r²SCAN predicts that a (10-10)-oriented In2TaTi3 surface (space group P-3m1) (slab thickness = 12.1 Å) has a surface energy of 2.0 J/m2. r2SCAN+D4 gives a (001)-oriented As4Ba3Si2 surface (space group C2/c) (slab thickness = 12.9 Å) (remark: doubtful: it includes the strain energy of another functional's geometry) a surface energy of 0.4 J/m2.